First-principles data

amorphous InGaZnO$_{4}$ cooled from the melt at 3 K/ps, O atom (bonded to 1 In, 2 Ga and 1 Zn; 3.39 Å from the defect) at interstitial H (charge -1; as H on metal; nearest metals Ga at 1.7 Å, Zn at 1.9 Å, Ga at 2.4 Å, Ga at 2.6 Å and Ga at 3.2 Å) by HSE06 on r2SCAN geometries (remark: such values missed their lab check; a learned potential made the glass; usually not the lowest form at this charge) -> quadrupole coupling C_Q of ¹⁷O -2.31 MHz